| formula | system | functional | remark | stable charge across the gap of Ge [e] |
|---|---|---|---|---|
| interstitial H near the GeO$_2$/Ge(001) interface | depth of 0.8 Å in amorphous GeO$_2$ from interface 1, 1 O neighbor(s) in charge state +1, 1 O neighbor(s) in charge state -1 | DFT (r2SCAN) | one site in one model; shallow levels aren't counted | 1 |
| Ge dangling bond (backed by two Ge and one O) with P in place of the Ge near the interface of Al2O3 on Ge(001) | d = 0.8 Å into Ge, interface 1: upper Ge(001)/Al$_2$O$_3$ | DFT (r2SCAN) | one site in one model; shallow levels aren't counted | 0.00 |
| Ge dangling bond (backed by two Ge and one O) with added OH near the interface of HfO2 on Ge(001) | in the germanium layer, 0.3 Å away from interface 2 with HfO$_2$, bottom (001) face | HISS | one site in one model; shallow levels aren't counted; a lower structure may be missing; the passivant also bonds to other atoms; includes a wider rearrangement of the stack | 0.00 |
| Ge DB (back bonds: 2 Ge, 1 O) + H near the SiO$_2$/Ge(001) interface | 0.6 Å from interface 1 on the Ge side | DFT (r2SCAN) | one site in one model; shallow levels aren't counted; a lower structure may be missing | 0.00 |